DFT results

- NaCd₂GaS₄ (space group I-42m): PET-MAD-S 1.6 (machine-learned potential) bulk modulus B 49 GPa
- Sc2GaAl2N5 (space group R3m): DFT-PBEsol bulk modulus B 231 GPa